- gaseous CF3CH=CF2, name: 1,1,3,3,3-pentafluoropropene: binary-encounter-Bethe (BEB) theory on G0W0 levels//ωB97X-D3(BJ) (remark: not checked against measurements) total ionization cross section at an incident electron energy of 12 eV 0.0495 Å², total ionization cross section at an incident electron energy of 15 eV 0.286 Å², total ionization cross section at an incident electron energy of 20 eV 1.44 Å², total ionization cross section at an incident electron energy of 30 eV 4.64 Å², total ionization cross section at an incident electron energy of 50 eV 8.34 Å², total ionization cross section at an incident electron energy of 70 eV 9.93 Å²
- gaseous C2F3Cl, name: chlorotrifluoroethylene: binary-encounter-Bethe (BEB) theory on G0W0 levels//ωB97X-D3(BJ) (remark: not checked against measurements) total ionization cross section at an incident electron energy of 12 eV 0.170 Å², total ionization cross section at an incident electron energy of 15 eV 0.664 Å², total ionization cross section at an incident electron energy of 20 eV 2.09 Å², total ionization cross section at an incident electron energy of 30 eV 5.07 Å², total ionization cross section at an incident electron energy of 50 eV 8.20 Å², total ionization cross section at an incident electron energy of 70 eV 9.34 Å²